Computed values

## Bi2NiGaO6 in R3, (0001) surface, ending in Ni over 3 O
r²SCAN results
workfunction: 4.94 eV

## orthorhombic ZnCoPdO<sub>4</sub> in Imma, (101) surface, Zn-terminated, with 3 O beneath
r²SCAN results
workfunction: 5.32 eV

## rhombohedral B<sub>13</sub>C<sub>2</sub>, (10-11) surface, C-terminated, with 2 B beneath
r²SCAN results
workfunction: 4.98 eV

## orthorhombic Sc<sub>2</sub>Cr<sub>4</sub>Si<sub>5</sub> in Ibam, (010) surface, Si-terminated, with Cr beneath
r²SCAN results
workfunction: 5.09 eV

## NbRh in P2/m, (100) surface, ending in Rh over NbRh
r²SCAN results
workfunction: 4.47 eV

## NiAs-type NbS, (0001) surface, terminated by half a layer of S, with Nb beneath
r²SCAN results
workfunction: 5.09 eV

## trigonal Ti<sub>3</sub>O in P312, (0001) surface, terminated by half a layer of O, with 3 Ti beneath
r²SCAN results
workfunction: 4.24 eV

## ScAg2 in I4/mmm, (101) surface, ending in half a plane of Ag over Ag
r²SCAN results
workfunction: 4.00 eV

## TiAl3-type NbGa<sub>3</sub>, (101) surface, Ga-terminated, with Ga and Nb beneath
r²SCAN results
workfunction: 4.25 eV

## KTi5Se8 in C2/m, no. 12, (100) face, Se termination above Ti
r²SCAN results
workfunction: 4.51 eV

## Y7Rh3 in P63mc, (0001) surface, ending in Y over 3 Rh
r²SCAN results
workfunction: 2.92 eV

## cubic Mg<sub>6</sub>Si<sub>2</sub>N in Fm-3m, (111) surface, Mg<sub>3</sub>Si-terminated, with N beneath
r²SCAN results
workfunction: 3.94 eV